Calculated properties

The reaction Si-O + HBr → Si-Br + H-O of one molecule with one Si-O bond in non-crystalline SiO2 with 1 mol of OH per 6 mol of Si (simulation cell Si36O75H6) (pre-reaction complex at one 1.64 Å bond chosen for a low-energy transition state, attacked Si bonded to 4 O, leaving O bonded to 2 Si, Si–O–Si angle 125°) was studied in r2SCAN+rVV10 (remark: the glass is a bond-switching model), where its Si–O distance (attacked atom to leaving atom) equals 1.64 angstrom, its internuclear distance r between the attacked silicon and the bromine of the attacking molecule equals 3.68 angstrom, its distance of the transferred hydrogen atom from the molecule's bromine atom equals 1.43 angstrom and its leaving O–transferred H separation equals 4.05 angstrom.